tungsten disulphide (Pmn2_1, No. 31) was studied in DFT (LDA) (remark: doubtful: it includes the strain energy of another functional's geometry), where its energy of formation equals -0.83 eV/atom. Measurements on WS2 (C7, P63/mmc) find a formation enthalpy of -259.4 kJ/mol, or -0.8962 eV/atom (298.15 K).

Sn2SSe3 (P2/m, No. 10) was studied in r2SCAN+D3(BJ), where its energy of formation equals -0.47 eV/atom.

intermetallic Mg3PdAu5Zn3 (Imm2, No. 44) was studied in optB88-vdW (remark: doubtful: it includes the strain energy of another functional's geometry), where its energy of formation equals -0.43 eV/atom.

Within DFT-r2SCAN, Sc2ZrCoCu2Al3 (Amm2, No. 38) is found to have an energy of formation of -0.49 eV/atom.

Hf7ZrC3N5 (P3m1) was studied in DFT-HSE06, where its energy of formation equals -1.40 eV/atom.

HfTiAu8Zn6 (Cmmm) was studied in SCAN (remark: doubtful: it includes the strain energy of another functional's geometry), where its energy of formation equals -0.36 eV/atom.

Within MS-PBEl, intermetallic La4Au2Ag3 (P-3m1, No. 164) (remark: doubtful: it includes the strain energy of another functional's geometry) is found to have an energy of formation of -0.51 eV/atom.

Within MACE-MPA-0 (machine-learned potential), MnFe3B4 (Pc) is found to have an energy of formation of -0.42 eV/atom.

MgYGe (magnesium yttrium germanide) (I4/mmm, No. 139) was studied in WC (remark: doubtful: it includes the strain energy of another functional's geometry), where its energy of formation equals -0.72 eV/atom.

Within DFT-PBEsol, Ba4Cu4Co2O4Se3S (Amm2, No. 38) is found to have an energy of formation of -1.32 eV/atom.

Within SCAN+rVV10, NaCaClBr2 (Cmcm) (remark: doubtful: it includes the strain energy of another functional's geometry) is found to have an energy of formation of -2.33 eV/atom.

Sc3Si5 (scandium silicide) (P-62m, No. 189) was studied in DFT-r2SCAN, where its energy of formation equals -0.63 eV/atom. Experimentally, Sc3Si5 (AlB2 type, P6/mmm) has a formation enthalpy of -569 kJ/mol, or -0.737 eV/atom (298 K).

In2Ga4P3Sb3 (P3m1, No. 156) was studied in DFT-PBEsol, where its energy of formation equals -0.13 eV/atom.

BaSn2Ge (barium tin germanide) (I-42m, No. 121) was studied in DFT-r2SCAN, where its energy of formation equals -0.40 eV/atom.

Sr2Sn3O8 (C2/m) was studied in MACE-MPA-0 (machine-learned potential), where its energy of formation equals -2.28 eV/atom.

ZnCd5B2P2O14 (P1) was studied in DFT-PBEsol, where its energy of formation equals -1.85 eV/atom.

Ti3Ru3Ir2PtSn3 (Imm2, No. 44) was studied in r2SCAN+D3(BJ)-ATM, where its energy of formation equals -0.64 eV/atom.

MnNb2Ge (manganese niobium germanide) (Ama2, No. 40) was studied in DFT-PBEsol, where its energy of formation equals -0.28 eV/atom.

Within MACE-MPA-0+D3(BJ) (machine-learned potential), lithium stannate (Cmc2_1, No. 36) is found to have an energy of formation of -1.99 eV/atom.

YAsS4 (P-1, No. 2) was studied in PET-OMAD-S+D3(BJ) (machine-learned potential), where its energy of formation equals -0.98 eV/atom.

Within DFT-r2SCAN, Hg6SeSTe4 (Cm, No. 8) (remark: doubtful) is found to have an energy of formation of -0.19 eV/atom.

Within r2SCAN+D3(BJ)+SOC, intermetallic Mg5LaAg4 (P4/mmm, No. 123) (remark: doubtful: it includes the strain energy of another functional's geometry) is found to have an energy of formation of -0.18 eV/atom.

Within vdW-DF-cx, Sc3CuZn3Si2 (P-62m) is found to have an energy of formation of -0.69 eV/atom.

GaAl4N5 (Immm) was studied in PET-OMAD-S (machine-learned potential), where its energy of formation equals -1.14 eV/atom.